{"compound": "TaMoZn4", "space_group": "F-43m, cubic", "method": "PBEsol", "volume [Å³/atom]": 13.9}